First-principles data

compound, space group, theory, elastic shear modulus [GPa], Young's modulus of elasticity [GPa]
Al₂CaSiS₆, No. 66, r2SCAN meta-GGA, 19, 48
Ta2NbRh, Fm-3m, r2SCAN meta-GGA, 98, 257
TcMoLaSrO₆, No. 4, r²SCAN+U, 75, 198
tetraphosphorus triselenide, No. 160, r2SCAN meta-GGA, 4, 9
In₃Li₂Ge₃, No. 164, DFT (PBEsol), 24, 60
SnPb₃Ra₄, No. 25, r2SCAN meta-GGA, 14, 35
ZnBe2O3, I-4m2, r2SCAN meta-GGA, 100, 256
ScAlBr4Cl2, C2, r²SCAN+rVV10, 10, 24